First-principles data

La4AgAl (P4/mmm, no. 123) by PBEsol → bulk modulus 36 GPa